Task: estimate the r²SCAN+rVV10 result for the neutral Al_Mn defect in Mn2Cr3AlS8 (space group R-3m) (28-atom supercell).
Answer: theoretical largest spacing between adjacent energy levels near the Fermi level 0.951 eV and theoretical highest occupied to lowest unoccupied eigenvalue gap 0.000 eV

Q: What does HSE06 hybrid DFT give for the F_O defect (next to 1 Zn) in Sr2CoZnO2Se2 (space group Cm) (1 out of 8)?
A: The theoretical largest spacing between adjacent energy levels near the Fermi level is 2.208 eV and the theoretical highest occupied to lowest unoccupied eigenvalue gap is 0.000 eV.

Q: What does HLE17 give for MgScInS4 (space group Imma)?
A: The theoretical largest spacing between adjacent energy levels near the Fermi level is 1.260 eV and the theoretical highest occupied to lowest unoccupied eigenvalue gap is 1.260 eV.

Q: What does B3PW91 give for a neutral O interstitial in Ca6GeO8 (space group Fm-3m) (30-atom cell)?
A: The theoretical largest spacing between adjacent energy levels near the Fermi level is 4.790 eV and the theoretical highest occupied to lowest unoccupied eigenvalue gap is 4.790 eV.